Simulation summary

Formula; Space group; Case; Functional; Remark; Result
SrCaPrSbO6; P-1; -; Meep, on r2SCAN with the gap of HSE06; -; "wire-grid extinction ratio at 193 nm 9.6 dB; wire-grid transmittance at 193 nm 49 %"
Si2BP; I-42d; -; Meep, on r2SCAN with the gap of HSE06; -; "wire-grid extinction ratio at 193 nm 24.5 dB; wire-grid transmittance at 193 nm 42 %"
orthorhombic rubidium molybdate; Pnma; gap: G0W0, wavelength: 193, period: 100, width: 30, height: 150; Meep, on r2SCAN+U with the gap of G₀W₀@r2SCAN; -; "wire-grid extinction ratio at 193 nm -0.1 dB; wire-grid transmittance at 193 nm 96 %"
Ba2UN3; Cmme; gap: HSE06, wavelength: 193, period: 100, width: 30, height: 150; an index that was given by hand; with an index that was given by hand; "wire-grid extinction ratio at 193 nm 26.3 dB; wire-grid transmittance at 193 nm 28 %; film's refractive index n at 193 nm 1.88; film's extinction coefficient k at 193 nm 1.43"
Sc2Ni2Zn; Immm; -; Meep, on r2SCAN; -; "wire-grid extinction ratio at 193 nm 9.7 dB; wire-grid transmittance at 193 nm 24 %"
Ba8In2Ga; P-1; gap: HSE06, wavelength: 193, period: 100, width: 30, height: 150; Meep, on PBEsol; -; "wire-grid extinction ratio at 193 nm -4.3 dB; wire-grid transmittance at 193 nm 8 %"
tantalum; R-3m; -; Meep, on r2SCAN; -; "wire-grid extinction ratio at 193 nm 24.8 dB; wire-grid transmittance at 193 nm 34 %"
TiVN2; R-3m; gap: HSE06, wavelength: 193, period: 100, width: 30, height: 150; Meep, on r2SCAN; -; "wire-grid extinction ratio at 193 nm 28.2 dB; wire-grid transmittance at 193 nm 28 %"